Computed values

isolated slab of 4 cation layers cleaved from bulk brookite TiO<sub>2</sub> parallel to (111), indexing cell 9.2 Å × 5.4 Å × 5.1 Å, H<sub>2</sub>O uptake of 7 per 74 Å² per side | r²SCAN+rVV10 (remark: not checked against measurements) | change from the bulk in the spacing between cation layers 1 and 2 (counted from the surface, mean of both faces) 0.4 % | change from the bulk in the spacing between cation layers 2 and 3 (counted from the surface, mean of both faces) -0.2 %
amorphous 4:2:3 indium-gallium-zinc oxide, O atom (bonded to 2 In and 1 Ga; 3.09 Å from the defect) at an O vacancy holding one H (charge -1; as H on metal; the missing O was bonded to 1 In, 1 Ga and 1 Zn; nearest metals Ga at 1.8 Å, Zn at 2.5 Å, In at 2.6 Å, Zn at 3.0 Å and In at 3.5 Å) | r²SCAN (remark: such values missed their lab check; a learned potential made the glass; it may ionize in a larger cell; metals trap two of the electrons, and in HSE06 such forms are almost never as stable as charge +1) | quadrupole coupling C_Q of ¹⁷O 4.72 MHz | field-gradient asymmetry η 0.03
the second intermediate in the aqueous cleavage of the Si-N bond of Si(OSi(OH)3)(OH)2-NHSiH3 (a cluster model of nitride with silica on it) by HO2⁻ (keeping its O-O bond), 3 further explicit waters, etchant at 1 mol/L, associative path; at this point: adduct | ωB97M-V/SMD//B3LYP-D4 | Si-N Wiberg bond order (bond to the leaving group) 0.40 | intrinsic atomic orbital charge on the central Si 1.85 e | intrinsic atomic orbital charge on the leaving N -0.94 e
regular Si atom (as a self-trapping site) near the interface of HfO2/SiO2 on Si0.75Ge0.25(001) strained to Si, in amorphous SiO<sub>2</sub>, 2.4 Å from interface 1, where the upper (001) face of Si<sub>0.75</sub>Ge<sub>0.25</sub> meets SiO<sub>2</sub>, with 4 bonds to O | HSE (remark: one site in one model; shallow levels aren't counted) | stable charge across the gap of Si0.75Ge0.25 0.00 e
reaction NiCp(NO)* → Ni(Cp)* + NO* on Si-terminated NiSi2(111) precovered with 15.6 Ni per nm², periodic surface cell of 1.15 square nanometres | harmonic transition-state theory on r²SCAN+rVV10//rev-vdW-DF2 (remark: the same calculation in rev-vdW-DF2 missed its lab check on clean surfaces' barriers; may be too fast, as any rise to the separated fragments isn't counted) | log10 of the forward rate constant in s⁻¹ (200 °C) 2.1 | log10 of the forward rate constant in s⁻¹ (300 °C) 4.0 | log10 of the forward rate constant in s⁻¹ (400 °C) 5.3 | log10 of the reaction probability per collision from the gas (300 °C) 0.0
clean monoclinic HfO<sub>2</sub>(-111) surface, one impact of a neutral 25 eV He atom, perpendicular impact, aimed 0.80 Å laterally from an O atom lying 1.2 Å beneath the top and 1.59 Å from a Hf atom 1.2 Å beneath the top, 0 K slab | r²SCAN molecular dynamics (remark: not checked against measurements; one trajectory, not a mean) | relaxed depth of the He that stays (below the host's highest atom, negative above it) 3.0 Å | distance from the He that stays to the nearest O atom (after relaxing) 2.14 Å | number of the slab's bonds left broken (between the atoms that remain, after relaxing) 0.00
zirconium disilicide in Cmcm, Ni<sub>Si</sub> defect, lowest-energy inequivalent site, rich limits bounded by the elemental phases or spontaneous vacancy formation, competing compounds not considered | RPBE on r²SCAN geometries (remark: not checked against measurements) | solution energy (Zr-rich, Ni from bulk Ni) -0.96 eV | solution energy (Si-rich, Ni from bulk Ni) -0.13 eV
attack of water on silicon (modeled by the Si(SiH<sub>3</sub>)<sub>2</sub>(OH)-H cluster), aided by NH<sub>3</sub>(aq), with rupture of the Si–H bond, 1 M etchant, 3 more waters treated explicitly, associative channel | DLPNO-CCSD(T)/CBS//B3LYP-D4 plus ωB97M-V/SMD solvation (remark: this method missed its lab check; in ωB97M-V/SMD it lies below a neighboring minimum, so is no barrier from that side) | Gibbs energy of the third transition state relative to the separated reactants (H transfer, 25 °C) 74.4 kJ/mol
elemental tantalum in P4<sub>2</sub>/mnm, He<sub>i</sub> migration | PBEsol on rescaled r²SCAN geometries (remark: not checked against measurements) | migration barrier for diffusion in three dimensions (without zero-point energy) 0.54 eV | migration barrier for diffusion in three dimensions (with zero-point energy from r2SCAN) 0.56 eV
HfCp2Cl2 adsorbed on bare RuO2(110), molecularly adsorbed at 0.85 per nm² | r²SCAN+rVV10 (remark: partly dissociated, with a bond stretched by over 18%; the slab's magnetism is unchecked; the slab's magnetism is probably much exaggerated; at best metastable, as a reacted form is lower in r2SCAN+rVV10) | deformation energy of the surface 1.46 eV | deformation energy of the adsorbate 5.76 eV | interaction energy of the deformed adsorbate and surface -9.69 eV | nonlocal dispersion term of the adsorption energy -1.03 eV
Al(C<sub>2</sub>H<sub>5</sub>)<sub>3</sub>_ad on the CoAl(110) facet terminated by both Al and Co and already bearing CH<sub>2</sub>CHCH<sub>2</sub> at a surface density of 2.2 nm⁻², periodic surface cell of 0.91 square nanometres | optB88-vdW//rev-vdW-DF2 (remark: the same calculation in rev-vdW-DF2 missed its lab check on clean surfaces; an adsorbed state may be short-lived) | adsorption energy (negative if bound) -1.21 eV | change in adsorption energy from the clean surface (positive if weaker) 0.46 eV
HfF4(100), reaction Hf* + 4 F* + 4 CF3COOH(g) → Hf vacancy + Hf(CF3COO)4(g) + 4 HF(g) at a top Hf atom (originally bonded to 6 F), 1.52 nm² cell | r²SCAN+rVV10 (remark: this method missed its lab check on which materials etch) | overall reaction energy per atom removed 4.27 eV